First-principles data

1. Sr5Ge3 [I4/mcm], As substituting for Ge (9-fold site), 1 in 12: r2SCAN+SOC DOS within ~0.4 eV of EF 0.324 states/eV per atom
2. calcium platinum nickel germanide (Ca2Pt3NiGe4) [P-4m2, No. 115]: GGA-PBEsol DOS within ~0.4 eV of EF 0.496 states/eV per atom
3. La5NS4 [C2/m, No. 12], gadolinium at the lanthanum position (site 2 of 3), on 1 of 15 sublattice sites: HSE DOS within ~0.4 eV of EF 0.342 states/eV per atom, near-EF spin polarization 0.22 %, total magnetic moment per cell 7.086 μ_B, highest spin moment of any atom 7.017 μ_B
4. MgZr2Pd9 intermetallic [P4/mmm, No. 123]: r²SCAN DOS within ~0.4 eV of EF 0.474 states/eV per atom